DFT results

| crystal | case | method | remark | result |
|---|---|---|---|---|
| Ca–Tc pair (neutral atoms, isolated) | lowest-energy electronic solution found, vs. two non-interacting atoms | scalar-relativistic ωB97M-V | not checked against measurements | V(r = 1.2 Å) 46.10 eV; V(r = 1.3 Å) 28.83 eV; V(r = 1.4 Å) 17.66 eV; V(r = 1.5 Å) 10.54 eV; V(r = 1.6 Å) 6.163 eV; V(r = 1.8 Å) 2.150 eV |
| an isolated pair of neutral Se and Sr atoms | lowest electronic state found, relative to the separate atoms | scalar-relativistic PBE0 | not checked against measurements | V(r = 0.7 Å) 639.5 eV; V(r = 0.8 Å) 391.7 eV; V(r = 0.9 Å) 253.5 eV; V(r = 1 Å) 168.9 eV; V(r = 1.1 Å) 113.7 eV; V(r = 1.2 Å) 76.59 eV |